{"compound": "AlB2-type calcium diboride", "system": "spin-orbit: if heavy", "method": "linear response in r2SCAN", "electron-phonon coupling strength": 1.15}
{"compound": "Pr4As3", "space_group": "I-43d", "method": "linear response in r2SCAN", "electron-phonon coupling strength": 0.92}
{"compound": "rhombohedral AgSbTe₃", "space_group": "#160", "method": "linear response in PBEsol", "electron-phonon coupling strength": 0.78}
{"compound": "cubic Be₈BC₃", "space_group": "#221", "system": "spin-orbit: if heavy", "method": "linear response in r2SCAN", "electron-phonon coupling strength": 0.41}
{"compound": "tetragonal CoNiGe₄", "space_group": "#123", "system": "spin-orbit: if heavy", "method": "linear response in r2SCAN", "electron-phonon coupling strength": 0.32}
{"compound": "NiBe3", "space_group": "P21/m", "method": "linear response in r2SCAN", "electron-phonon coupling strength": 0.39}
{"compound": "Ti2NbCN2", "space_group": "R-3m", "method": "linear response in r2SCAN", "electron-phonon coupling strength": 0.58}
{"compound": "Tc9Ni", "space_group": "Amm2", "method": "linear response in PBEsol", "electron-phonon coupling strength": 0.86}
{"compound": "rhombohedral Zr₂BSe", "space_group": "#166", "system": "spin-orbit: if heavy", "method": "linear response in r2SCAN", "electron-phonon coupling strength": 0.36}
{"compound": "rock-salt InP", "space_group": "Fm-3m", "system": "spin-orbit: if heavy", "method": "linear response in r2SCAN", "electron-phonon coupling strength": 1.12}
{"compound": "rhombohedral Li₃BO", "space_group": "#166", "system": "spin-orbit: if heavy", "method": "linear response in r2SCAN", "electron-phonon coupling strength": 0.49}
{"compound": "monoclinic Ti₄Ta₂C₅", "space_group": "#12", "method": "linear response in r2SCAN", "electron-phonon coupling strength": 0.30}
{"compound": "ScCoB4", "space_group": "Pbam", "method": "linear response in PBEsol", "electron-phonon coupling strength": 0.35}
{"compound": "orthorhombic Ni₂Cu₂H₃", "space_group": "#65", "system": "spin-orbit: if heavy", "method": "linear response in r2SCAN", "electron-phonon coupling strength": 0.38}
{"compound": "hexagonal ScZrTc₄", "space_group": "#186", "system": "spin-orbit: if heavy", "method": "linear response in r2SCAN", "electron-phonon coupling strength": 1.20}
{"compound": "trigonal Zn₄GaAl₇", "space_group": "#156", "method": "linear response in r2SCAN", "electron-phonon coupling strength": 0.53}